Calculated properties

stannite Cu2CdSnSe4 (I-42m), +1% uniaxial strain along [110] by DFT-HSE06 → calculated smallest direct gap 0.598 eV [measured: unstrained Cu2CdSnSe4 (stannite, I-42m): band gap 0.9 eV (298 K)]